Computed values

## In substituting for Cu at the Σ5 (310)[001] symmetric tilt grain boundary in θ-CuAl2, substituting for Cu on the boundary plane, one solute atom per 0.91 nm²
DFT-r2SCAN results
remark: not checked against measurements
solute segregation energy, referenced to a substitutional site in bulk CuAl2 (negative values favour segregation): -0.19 eV

## Si substituting for Cu at the coincidence interface of Al-terminated θ-CuAl2(001) with Ta-terminated WC-type TaN(0001), substituting on the most compressed Cu site, one solute atom per 1.08 nm², matched at 3:15 surface cells, rotated by 15°, TaN strained by 0.1% and -3.7%
DFT-r2SCAN results
remark: not checked against measurements; an idealized interface, with no sites tried inside the TaN
solute segregation energy, referenced to a substitutional site in bulk CuAl2 (negative values favour segregation): -0.20 eV

## Si substituting for Al at the coincidence interface of Al-terminated θ-CuAl2(001) with Ti(0001), one impurity atom per 1.08 nm², near-coincidence match of 3:15 surface cells, in-plane rotation 15°, misfit accommodated by straining the titanium 0.1% and -3.6%
RPBE results
remark: not checked against measurements; an idealized interface, with no sites tried inside the Ti; the partner has distorted; may depend strongly on the coverage; the interface was relaxed in a higher electronic state; the solute relaxes over 1 Å off that site
segregation energy at the most stable site, relative to a substitutional site in bulk CuAl2 (negative = favorable segregation): -0.69 eV